First-principles data

r²SCAN predicts that LaNiAl in C2/m has a lattice parameter a of 11.40 Å, a lattice parameter b of 4.350 Å, a length of lattice vector c of 5.152 Å, a density ρ of 5.955 g/cc, an average distance from each atom to its closest neighbor of 2.530 Å and a β (conventional cell) of 101.3 degrees.
HISS predicts that InGaAsP in P-4m2 (+0.75% uniaxial strain along [001]) has a wavenumber of the lowest-lying optical phonon at the Brillouin zone centre (negative if imaginary) of 58.90 cm-1.
r²SCAN predicts that PdPtNi8 in P4/m, tetragonal has a formation energy per atom of -0.02 eV atom⁻¹.
MACE-MPA-0 (machine-learned potential) predicts that Nb2Pd3 in Immm, orthorhombic (+3% uniaxial deformation along [010], cell otherwise fixed) has a strain energy of 11.27 meV/atom and a σ (uniaxial, tension positive) of 7.192 GPa.